According to r²SCAN on HSE06 geometries, In on Ga's site next to S on O's site in beta-Ga2O3 (C2/m) (charge +1, spin 1/2, on the O site with 3 Ga at a mean 1.91 Å and the Ga site with 6 O at a mean 2.00 Å, about C1 symmetry, nucleus: Ga with 3 O at 1.81 to 1.83 Å and 1 S at 2.23 Å, 2.23 Å from the atom with the most spin) (remark: this charge is never the stable one; the isotropic part lacks core polarization; in a test radical the isotropic part was over 25% off the all-electron value) has an isotropic ⁶⁹Ga hyperfine coupling a of -44.0 MHz and an axial ⁶⁹Ga hyperfine coupling b (A∥ = a + 2b) of -1.85 MHz.
At the HSE06 hybrid DFT level, an oxygen vacancy next to an oxygen vacancy in InGaZnO4 (P2/m) (Ga and Zn ordered in rows, charge +1, spin 1/2, on the O site with 3 In and 1 Zn at a mean 2.12 Å and the O site with 3 In and 1 Zn at a mean 2.12 Å, about C2h symmetry, nucleus: Ga with 5 O at 1.88 to 2.15 Å, 3.62 Å from the atom with the most spin, mean of 4 alike) (remark: this charge is never the stable one; the isotropic part lacks core polarization) shows an isotropic ⁶⁹Ga hyperfine coupling a of 15.1 MHz and an axial ⁶⁹Ga hyperfine coupling b (A∥ = a + 2b) of 0.15 MHz.
According to PBEsol on HSE06 geometries, a substitutional boron impurity at the gallium site next to a substitutional zinc impurity at the gallium site in wurtzite GaN (P6_3mc) (charge 0, spin 1/2, about C1 symmetry, nucleus: Ga with 4 N at 1.89 to 1.95 Å, 1.94 Å from the atom with the most spin) (remark: the isotropic part lacks core polarization) has an isotropic ⁶⁹Ga hyperfine coupling a of -78.7 MHz and an axial ⁶⁹Ga hyperfine coupling b (A∥ = a + 2b) of 2.80 MHz.
According to PBEsol on HSE06 geometries, a substitutional magnesium impurity at the gallium site next to a phosphorus vacancy in zinc-blende GaP (F-43m) (charge -1, spin 1/2, about Cs symmetry, nucleus: Ga with 4 P at 2.36 to 2.37 Å, 3.98 Å from the atom with the most spin) (remark: the isotropic part lacks core polarization) has an isotropic ⁶⁹Ga hyperfine coupling a of 92.1 MHz and an axial ⁶⁹Ga hyperfine coupling b (A∥ = a + 2b) of 3.58 MHz.
At the r²SCAN on HSE06 geometries level, a substitutional iridium impurity at the gallium site in zinc-blende GaAs (F-43m) (charge 0, spin 1, about Cs symmetry, nucleus: Ga with 4 As at 2.45 to 2.46 Å, 4.01 Å from the atom with the most spin, mean of 2 alike) (remark: the ground state is unsure; the isotropic part lacks core polarization; in a test radical the isotropic part was over 25% off the all-electron value) shows an isotropic ⁶⁹Ga hyperfine coupling a of 55.8 MHz and an axial ⁶⁹Ga hyperfine coupling b (A∥ = a + 2b) of 3.09 MHz.
According to r²SCAN on HSE06 geometries, Ga on Mg's site next to Ti on Mg's site in MgO (Fm-3m) (charge 0, spin 1/2, about C2v symmetry, nucleus: Ga with 4 O at 2.08 to 2.24 Å, part of the defect, 2.62 Å from the atom with the most spin) (remark: this charge is never the stable one; the isotropic part lacks core polarization; in a test radical the isotropic part was over 25% off the all-electron value) has an isotropic ⁶⁹Ga hyperfine coupling a of -1509 MHz and an axial ⁶⁹Ga hyperfine coupling b (A∥ = a + 2b) of 1.63 MHz.